First-principles data

We ran rVV10 on alpha-GeSe (-1.5% biaxial strain in the (001) plane, other dimensions held) and found that its energy relative to the unstrained cell is 2.639 meV/atom and its mean in-plane stress, positive in tension is -1.181 GPa.
When Mo4S3SeTe4 [No. 156] (+0.8% biaxial strain in the (0001) plane) is calculated with rVV10, the energy relative to the unstrained cell is 1.618 meV/atom and the mean in-plane stress, positive in tension is 1.385 GPa.
When AlB4N5 [No. 44] (-1% biaxial strain in the (001) plane) is calculated with r2SCAN, the energy relative to the unstrained cell is 3.178 meV/atom and the mean in-plane stress, positive in tension is -7.230 GPa.
When 2H-CuAlO2 (-2.4% biaxial strain in the (11-20) plane) is calculated with PBEsol, the energy relative to the unstrained cell is 18.24 meV/atom and the mean in-plane stress, positive in tension is -12.73 GPa.
When WPtAg [No. 129] (-2.4% biaxial strain in the (001) plane) is calculated with EAM (force field), the energy relative to the unstrained cell is 6.209 meV/atom and the mean in-plane stress, positive in tension is -2.833 GPa.
We ran GFN1-xTB (tight binding) on GaAl2As3 [I-4m2] (+1.2% biaxial strain in the (110) plane) and found that its energy relative to the unstrained cell is 1.584 meV/atom and its mean in-plane stress, positive in tension is 0.922 GPa.
We ran PET-OMAD-S+D3(BJ) (machine-learned potential) on beta-HgS [F-43m] (+3% biaxial strain in the (001) plane) and found that its energy relative to the unstrained cell is 3.755 meV/atom and its mean in-plane stress, positive in tension is 0.922 GPa.
When lonsdaleite Ge (-1.2% biaxial strain in the (11-20) plane) is calculated with GFN1-xTB (tight binding), the energy relative to the unstrained cell is 2.728 meV/atom and the mean in-plane stress, positive in tension is -1.441 GPa.
We ran PET-OMat-S (machine-learned potential) on anatase TiO2 [No. 141] (+0.8% biaxial strain in the (001) plane) and found that its energy relative to the unstrained cell is 1.364 meV/atom and its mean in-plane stress, positive in tension is 2.325 GPa.
When Cd2Zn3O5 [No. 8] (-1.2% uniaxial strain along [100]) is calculated with PET-MAD-S 1.6 (machine-learned potential), the energy relative to the unstrained cell is 0.660 meV/atom and the uniaxial stress, positive in tension is -1.369 GPa.
We ran PET-OMat-S+D3(BJ) (machine-learned potential) on 2H-ScCuO2 [P63/mmc] (+2% uniaxial strain along [0001]) and found that its energy relative to the unstrained cell is 4.892 meV/atom and its uniaxial stress, positive in tension is 6.213 GPa.
When HfSiO4 [No. 141] (+2% biaxial strain in the (100) plane, other dimensions held) is calculated with OFR2, the energy relative to the unstrained cell is 15.16 meV/atom and the mean in-plane stress, positive in tension is 11.25 GPa.